{"formula": "monoclinic hafnia", "case": "Na_Hf, q = -3, defect density 1×10²⁰ cm⁻³, without phonon-carrier scattering", "xc": "PBEsol (partly with r2SCAN force constants) + T-matrix and Boltzmann transport", "remark": "the same calculation in r2SCAN missed its lab check on dopants that give free carriers; the defect's scattering is probably a little low; the host's anharmonic force constants fit less well than usual", "average phonon-defect scattering rate at 1.5 THz [ns⁻¹]": 7.7, "average phonon-defect scattering rate at 2 THz [ns⁻¹]": 24, "average phonon-defect scattering rate at 3 THz [ns⁻¹]": 74, "average phonon-defect scattering rate at 4 THz [ns⁻¹]": 90, "average phonon-defect scattering rate at 6 THz [ns⁻¹]": 120, "average phonon-defect scattering rate at 8 THz [ns⁻¹]": 130}
{"formula": "MnP-type rhodium monoarsenide", "case": "r2SCAN-optimized geometry with lattice parameters b < a < c", "xc": "HSE06 + Boltzmann transport with a constant relaxation time", "remark": "the same calculation in r2SCAN missed its lab check on Hall coefficients for a constant mean free path; the mean Hall coefficient's sign depends on the scattering that is assumed", "ordinary Hall coefficient for B ∥ a and ωcτ ≪ 1 at 295 K (RH < 0 for electrons) [×10⁻¹⁰ m³/C]": 2.16, "ordinary RH at 295 K (H ∥ b, low-field limit, negative if electron-like) [×10⁻¹⁰ m³/C]": -0.606, "ordinary Hall coefficient R0 in the low-field limit (T = 295 K, H ∥ c, negative for electrons) [×10⁻¹⁰ m³/C]": 11.5, "directional mean of the ordinary Hall coefficient for ωcτ ≪ 1 at 295 K (RH < 0 for electrons) [×10⁻¹⁰ m³/C]": 4.36}
{"formula": "oxygen atom replacing chlorine in a free-standing BiOCl monolayer", "xc": "rev-vdW-DF2", "stable charge state at midgap Fermi level [e]": -1}
{"formula": "amorphous SiO2 slab bearing 4.1 OH per square nanometer of surface", "case": "band of the bend of CH bonded to two C and Hf (the 4th highest in wavenumber of 5 such; 2 modes per cell) at the reacting site before the step O-H* + O-Hf(C5H5)(NMe2)2* → (O)2Hf(C5H5)(NMe2)* + HNMe2 (earlier: HfCp(NMe2)3 binds at O-H and loses NMe2 as HNMe2), computational cell 1.5 nm² in area", "xc": "DFT (PBEsol)", "remark": "not checked against measurements; one small patch, and a learned potential made the glass; rough, from few k-points", "IR intensity per cell summed over both in-plane directions [km/mol]": 2.9}